Calculated properties

We ran PBEsol on Al3Ga5Te2Se2S4 (space group No. 1) and found that its directional harmonic mean hole mass ⟨1/mh*⟩⁻¹ is 0.800 m_0 and its Al4TeSeS2–Ga4TeSeS2 mixing energy (Pm endmembers as reference) is -20.51 meV per atom. We ran PBEsol on LaSiGeTaO8 (space group No. 119) (remark: doubtful) and found that its directional harmonic mean hole mass ⟨1/mh*⟩⁻¹ is 0.986 m_0.